Calculated properties

Calculations on Sr2HfTiO6 (P4/m) (-1.5% biaxial strain in the (001) plane) with DFT (PBE) yield an ε_⊥ (normal to the (001) plane) of 0.984 %. With DFT (PBEsol), we obtain for Na2Li3F5 (I4/mmm) (+3% biaxial strain parallel to (001)) an ε_⊥ (normal to the (001) plane) of -1.500 %. Calculations on tetragonal SnP (-3% biaxial strain parallel to (001)) with DFT (PBE) yield an ε_⊥ (normal to the (001) plane) of 2.461 %. Calculations on Sr2HfZrO6 (P4/mbm) (+2.4% biaxial strain in the (001) plane) with DFT (PBE) yield an ε_⊥ (normal to the (001) plane) of -1.137 %.